Computed values

compound; space group; system; theory; result
VWO5; Pmc21; -; PBEsol; D(E) averaged from about 0.4 eV below to about 0.4 eV above E_F 0.328 states/eV per atom
orthorhombic Sn3VS8 (tin vanadium sulfide); Pmm2, no. 25; -; LDA; "D(E) averaged from about 0.4 eV below to about 0.4 eV above E_F 0.435 states/eV per atom; maximum atom-resolved spin moment 0.000 Bohr magnetons"
monoclinic Ti2TaNbSi8 (titanium tantalum niobium silicide); Cm, no. 8; under uniaxial strain of +1% in the [001] direction, other dimensions fixed; PBEsol; "D(E) averaged from about 0.4 eV below to about 0.4 eV above E_F 0.411 states/eV per atom; E_strained − E_unstrained 0.825 meV atom⁻¹; stress along the uniaxial loading direction (positive for tension) 2.039 GPa"
monoclinic ZrTa5C6 (zirconium tantalum carbide); P2/m, no. 10; (001) in-plane biaxial strain of -3%, no out-of-plane cell relaxation; WC; D(E) averaged from about 0.4 eV below to about 0.4 eV above E_F 0.298 states/eV per atom